reaction Rh(acac)(cod)* → Rh(cod)* + acac* on Rh(111) precovered with 1.3 acac per nm², 1.57 nm² cell, acac: acetylacetonate, cod: 1,5-cyclooctadiene by RPBE//rev-vdW-DF2 (remark: the reactant is unbound in this method, so this means little) => transition-state energy relative to the adsorbed reactant 0.12 eV
the reaction SiIN(CH3)2* → N(CH3)2* + SiI* on Si-terminated C49-TiSi2(021) (axes a < c < b) by r²SCAN+rVV10//rev-vdW-DF2 (remark: the same calculation in rev-vdW-DF2 missed its lab check) => transition-state energy relative to the adsorbed reactant 0.33 eV
*SiCl3CH3 → *SiCl2CH3 + *Cl over Cu(111) by optB88-vdW//rev-vdW-DF2 (remark: the same calculation in rev-vdW-DF2 missed its lab check) => transition-state energy relative to the adsorbed reactant 0.90 eV, apparent activation barrier, referenced to the gas-phase reactant 0.36 eV
the reaction CH3OH* → CH2OH* + H* on Ru(10-11) by r²SCAN+rVV10//rev-vdW-DF2 (remark: the same calculation in rev-vdW-DF2 missed its lab check) => transition-state energy relative to the adsorbed reactant 0.51 eV, apparent activation barrier, referenced to the gas-phase reactant -0.46 eV
loss of one F atom from adsorbed Al(CH3)3F to the surface, forming Al(CH3)3* and F*, on Al-terminated Al3Ta(110) by r²SCAN+rVV10//rev-vdW-DF2 (remark: the same calculation in rev-vdW-DF2 missed its lab check; only an estimate, as no saddle converged) => transition-state energy relative to the adsorbed reactant 0.73 eV
scission of the bond between Al and CH3CH(CH2)CH3 in Al(CH3CH(CH2)CH3)2(acac)* giving Al(CH3CH(CH2)CH3)(acac)* + CH3CH(CH2)CH3* on the Al/Ni-terminated NiAl(110) slab, acac: acetylacetonate by optB88-vdW//rev-vdW-DF2 (remark: the same calculation in rev-vdW-DF2 missed its lab check) => transition-state energy relative to the adsorbed reactant 0.65 eV, apparent activation barrier, referenced to the gas-phase reactant -0.67 eV
splitting off of C from adsorbed CH3C, leaving adsorbed CH3, on Si-terminated tetragonal MoSi2(112) by rev-vdW-DF2 (remark: this method missed its lab check) => transition-state energy relative to the adsorbed reactant 2.40 eV
loss of one H atom from adsorbed CH3N(CH3)CH2CHN(CH2)CH3 to the surface, forming CH3N(CH3)CH2CN(CH2)CH3* and H*, on Si-terminated NiSi2(111) by optB88-vdW//rev-vdW-DF2 (remark: the same calculation in rev-vdW-DF2 missed its lab check) => transition-state energy relative to the adsorbed reactant 1.15 eV